With rev-vdW-DF2, we obtain for the surface reaction CCH₂CH₂CO(ads) + O(ads) → CCHCH₂CO(ads) + OH(ads) on Ru(0001) (remark: this method missed its lab check) an activation barrier from the separately adsorbed reactants of 1.57 eV.
With optB88-vdW//rev-vdW-DF2, we obtain for the elementary step SiCl(ads) + H(ads) → HCl(ads) + Si(ads) on Rh(211) (remark: the same calculation in rev-vdW-DF2 missed its lab check; the path may rise further; only an estimate, as no saddle converged; a reactant or product has no intact minimum) an activation barrier from the separately adsorbed reactants of 3.02 eV.
Calculations on the elementary step H₂(ads) + O(ads) → OH(ads) + H(ads) on Mo(321) with rev-vdW-DF2 (remark: this method missed its lab check) yield an activation barrier from the separately adsorbed reactants of 0.92 eV.
With RPBE//rev-vdW-DF2, we obtain for the reaction Ir(EtCp)(chd)* + O* → Ir(cyclo[C(CHCH3)CHCHCHCH])(chd)* + OH* on Ir(111) (chd: 1,3-cyclohexadiene) an activation barrier from the separately adsorbed reactants of 1.09 eV.